volume diffusion of F in fcc Rh; RPBE (remark: the same calculation in r2SCAN missed its lab check); activation energy for migration of the F–vacancy pair on Rh sites 1.81 eV; ΔE_m, F interstitial 0.80 eV